First-principles data

AlTaO4 in Pc by DFT-PBEsol => E$_{form}$ -3.01 eV atom⁻¹